Simulation summary

Pt4PdCu4 (I4/mmm), neutral Cu vacancy, 27-atom cell, from the pure elements by r2SCAN+D3(BJ)-ATM+SOC => formation energy 1.40 eV
PdAu3Al (C2/m), neutral Pd-on-Au antisite (next to 1 Al, 7 Au and 4 Pd), 30-atom cell, from the pure elements by LDA (remark: doubtful: it includes the strain energy of another functional's geometry) => formation energy -0.09 eV
CdHg2S3 (Cm), neutral Hg vacancy, 30-atom cell, from the pure elements by PBEsol => formation energy 2.58 eV
Pt2CuAl (I4/mmm), neutral Cu vacancy, 32-atom cell, from the pure elements by r2SCAN-L (remark: doubtful: it includes the strain energy of another functional's geometry) => formation energy 0.44 eV
rhombohedral Ga8P3As5 (R3m, no. 160), neutral oxygen at an interstitial site, 48-atom host supercell, chemical potentials taken from the elemental phases by MS0 (remark: doubtful: it includes the strain energy of another functional's geometry) => formation energy -1.70 eV
rhombohedral Y2Ir3Ga (R-3m, no. 166), neutral iridium-on-yttrium antisite, 48-atom host supercell, chemical potentials taken from the elemental phases by OFR2 (remark: doubtful: it includes the strain energy of another functional's geometry) => formation energy 2.82 eV
orthorhombic In7NP3As3 (Imm2, no. 44), neutral native phosphorus interstitial, 28-atom host supercell, chemical potentials taken from the elemental phases by PBEsol => formation energy 2.46 eV
Mg2Cd5STe6 (Cm), neutral Cd vacancy (site 5 of 5), 28-atom cell, from the pure elements by PBEsol (remark: doubtful) => formation energy 2.85 eV